InKS in Cmcm; HISS; calculated bandgap: 0.00 eV
Ga2AlIn2As4Sb in Cm; B1WC (remark: doubtful: it includes the strain energy of another functional's geometry); mixing energy relative to In2Ga3As4Sb and In2Al3As4Sb in the Imm2 structure: -2.293 meV atom⁻¹